{"compound": "Cs₂KInF₆ host containing Cr³⁺ dopant ions and held at 8 GPa", "method": "VASP and PySCF (embedded CASSCF)", "²E excitation energy [eV]": 2.444, "⁴T_2 absorption energy [eV]": 1.849, "Stokes shift ΔES(⁴T_2) [eV]": 0.307, "emitted photon energy [eV]": 1.542}
{"compound": "Cs₂LiInF₆ host containing Cr³⁺ dopant ions and held at 2 GPa", "method": "embedded-cluster CASCI(3,5) on r2SCAN orbitals", "²E excitation energy [eV]": 1.950, "⁴T_2 absorption energy [eV]": 1.739, "emitted photon energy [eV]": 1.358}